First-principles data

Formula  Symmetry  Functional  Result
LiMn5N4  P-42m  DFT (r2SCAN)  magnetization M 0.41 μB per atom
intermetallic LuY4Ag2Au3  R-3m  DFT (r2SCAN)  average volume per atom 23.0 Å3/atom
CuAlCl4  Pc  r2SCAN+rVV10  ΔEf -1.44 eV atom⁻¹
potassium sodium selenide KNaSe  Pnma  hybrid DFT (HSE06)  magnetization M 0.00 μB per atom
cesium sodium vanadium oxide CsNaV2O6  I4/m  DFT (r2SCAN)  magnetization M 0.00 μB per atom
strontium vanadium technetium boride SrVTcB6  Imm2  DFT (r2SCAN)  bulk modulus B 214 GPa
lithium chromium technetium oxide LiCrTcO4  Cmc2_1  r2SCAN+U  calculated min. direct gap 1.63 eV
Rb2CoS2  Ibam  r2SCAN+rVV10  ρ_calc 3.54 g/cm³; energy above the convex hull of competing phases -48 meV/atom; cohesive energy per atom 3.60 eV atom⁻¹
vanadium oxide V5O8  P-1  r2SCAN+U  average volume per atom 10.2 Å3/atom
CH3PCl3  P1  r2SCAN+D4  ΔEf -0.54 eV atom⁻¹
manganese cobalt carbide MnCo3C  Pm-3m  DFT (PBE)  magnetization M 1.26 μB per atom
silver tantalum chloride AgTaCl7  P2_1/m  r2SCAN+rVV10  average volume per atom 27.7 Å3/atom